DFT results

* CsSnBrI2 perovskite in #123: r²SCAN hole mass (harmonic mean over directions) 0.048 m_e